Simulation summary

MnC10O2N8H8 (space group P-1) was studied in r²SCAN+rVV10, where its average spin moment per Mn atom including induced moments equals 5 Bohr magnetons.
Within r²SCAN, VSc<sub>2</sub>C<sub>3</sub> (space group Pbam) is found to have an electric field gradient V<sub>zz</sub> at V of 4.49 ×10²¹ V/m², an asymmetry parameter η of the V EFG tensor of 0.63, a magnitude of e²qQ/h at the V site of 5.65 MHz and a maximum vanadium nuclear quadrupole resonance (NQR) frequency of 1.16 MHz.
Zr5Bi3N (space group P63/mcm) was studied in r²SCAN (remark: metallic, and in good metals electrons carry most of the heat), where its Pugh's ductility index (B/G) equals 2.28, its longitudinal wave speed c<sub>L</sub> equals 4.23 km s⁻¹, its sound velocity v<sub>T</sub> (shear mode) equals 2.23 km s⁻¹, its average speed of sound equals 2.49 km s⁻¹, its θ<sub>D</sub> equals 269 K and its lower limit of lattice thermal conductivity equals 0.64 W m-1 K-1.
Cs2SrInSb2 (space group Ibam) was studied in r²SCAN+rVV10, where its intensity reflection coefficient at 450 nm equals 31 %, its intensity reflection coefficient at 550 nm equals 31 %, its intensity reflection coefficient at 633 nm equals 33 % and its intensity reflection coefficient at 650 nm equals 33 %.
Within r²SCAN+U, Cu<sub>3</sub>CaSr<sub>2</sub>O<sub>6</sub> (space group P4/mmm) is found to have an electric field gradient V<sub>zz</sub> at Sr of 4.90 ×10²¹ V/m², an asymmetry parameter η of the Sr EFG tensor of 0.00, a magnitude of e²qQ/h at the Sr site of 36.1 MHz, a maximum strontium nuclear quadrupole resonance (NQR) frequency of 6.02 MHz, an electric field gradient V<sub>zz</sub> at Ca of -2.07 ×10²¹ V/m² and an asymmetry parameter η of the Ca EFG tensor of 0.00.
Within r²SCAN+rVV10, C<sub>16</sub>H<sub>8</sub>BrClF<sub>3</sub>NO (space group P-1) is found to have a mean Bader atomic volume of fluorine of 15.0 Å^3.
Within r²SCAN+rVV10, CuLuRbSe<sub>3</sub> (space group Cmcm) is found to have a mean atomic volume of 26.0 Å³ per atom.
Ni<sub>3</sub>Lu<sub>2</sub>Si<sub>5</sub> (space group Ibam) was studied in r²SCAN, where its ε″ (interband, 3 eV) equals 16 and its ε″ (interband, 5 eV) equals 11.